DFT results

Within PBEsol, a neutral vacancy on the C sublattice in rhombohedral LaLuCO (space group #160) (28 atoms/cell) is found to have a calculated gap between filled and empty levels of 0.000 eV.

Within LDA, a sheet of W2Te3S (space group Cm) (2 layers) (remark: doubtful) is found to have an electron affinity of 4.04 eV.